Q: What does r²SCAN give for Cu2Au5Zn in I4/mmm?
A: The interband imaginary permittivity ε″ at 3 eV is 8.4 and the interband imaginary permittivity ε″ at 5 eV is 5.0.

Q: What does r²SCAN give for Mn6FeSnN2 in P4/mmm?
A: The interband imaginary permittivity ε″ at 0.5 eV is 55, the interband imaginary permittivity ε″ at 0.75 eV is 31, the interband imaginary permittivity ε″ at 1 eV is 29, the interband imaginary permittivity ε″ at 1.25 eV is 24, the interband imaginary permittivity ε″ at 1.5 eV is 19 and the interband imaginary permittivity ε″ at 2 eV is 17.

Q: What does r²SCAN give for BaRu2Ge2B in P4/mmm?
A: The interband imaginary permittivity ε″ at 3 eV is 10 and the interband imaginary permittivity ε″ at 5 eV is 10.

Q: What does r²SCAN give for CrFe4 in Fmmm?
A: The interband imaginary permittivity ε″ at 0.5 eV is 60, the interband imaginary permittivity ε″ at 0.75 eV is 54, the interband imaginary permittivity ε″ at 1 eV is 42, the interband imaginary permittivity ε″ at 1.25 eV is 36, the interband imaginary permittivity ε″ at 1.5 eV is 29 and the interband imaginary permittivity ε″ at 2 eV is 24.